DFT results

## TaScO₃S (space group P1̄)
r2SCAN+rVV10 results
density: 6.27 g/cm³
energy above competing phases: 87 meV/atom
cohesive energy: 6.98 eV/atom

## GeN (space group Pnnm)
r²SCAN results
density: 4.88 g/cm³
cohesive energy: 4.37 eV/atom

## PtRh₂La₃ (space group P6₃/mcm)
r²SCAN results
density: 8.68 g/cm³
energy above competing phases: 140 meV/atom
cohesive energy: 5.55 eV/atom
states at Fermi level: 0.48 per eV per atom

## Au₄Se₆S₂O₆ (space group P1̄)
r2SCAN+rVV10 results
density: 6.31 g/cm³
energy above competing phases: 28 meV/atom
cohesive energy: 3.57 eV/atom

## Ta₄TiB₆ (space group Cmmm)
r²SCAN results
density: 12.02 g/cm³
energy above competing phases: 12 meV/atom
cohesive energy: 7.63 eV/atom
states at Fermi level: 0.18 per eV per atom

## V₂Gd₂O₇ (space group P1̄)
r2SCAN+U results
density: 6.14 g/cm³
energy above competing phases: 80 meV/atom

## IrV2O5 (space group Pm)
r2SCAN+U results
density: 7.49 g/cm³
energy above competing phases: 58 meV/atom
states at Fermi level: 0.18 per eV per atom

## InAuBaO₄ (space group I4/mcm)
r²SCAN results
density: 6.65 g/cm³
energy above competing phases: 169 meV/atom
cohesive energy: 4.27 eV/atom